Calculated properties

| compound | case | theory | remark | length of the Al–N bond [Å] | length of the Al–C bond [Å] | d_min(Al_ads–N_surf) [Å] | maximum bond length r_max(Al–N_surf) [Å] | Δz above the uppermost heavy atom of the adsorbate-free surface [Å] |
|---|---|---|---|---|---|---|---|---|
| AlN(10-10), with one NH2 on each top Al and one H on each top N | Al atom (in CH6AlN2; bonded to N and C, and to 2 N of the surface) of the adsorbed product of the step N-AlMe2* + N2H4 → N-AlMe(NHNH2)* + CH4 (earlier: AlMe3 monomer binds at N-H and loses Me as CH4), coverage 1.08 per nm² | r2SCAN+rVV10 | the product may have lower forms | 1.85 | 1.99 | 1.92 | 1.94 | 0.1 |